DFT results

Formula; Symmetry; Method; Remark; Result
YTaO4; Cmc21; r²SCAN; doubtful; electron effective mass m* 1.59 m_0
BaSnScNbO6; R3m; revTPSS; -; calculated lowest direct bandgap 2.335 eV
C₆H₆N₂O₂S; P1̄; LDA; doubtful; hole effective mass mh* harmonically averaged over directions 6.975 m_0
K₂CaPbBr₆; Fm3̄m; GGA-PBEsol; -; ΔEf -1.64 eV per atom
Ba₂Ag₂ZnO₂S₂; I4/mmm; r2SCAN+D3(BJ); -; ΔEf -1.65 eV per atom
BaBiSbO₆; P312; mBJ; -; electron effective mass m* 0.77 m_0
Ni₂Mn; P3̄m1; r²SCAN; not the ground state; "average DOS within approximately ±0.2 eV of the Fermi level 1.028 states/eV per atom; average electron speed at the Fermi level 2.583 10⁵ m/s; spin polarization near EF -70.07 %; highest spin moment of any atom 3.663 μB"
CsClF₆; R3̄m; HSE; -; "a-axis length 5.801 Å; density 3.118 g/cm^3; mean nearest-neighbour (NN) spacing 1.963 Å"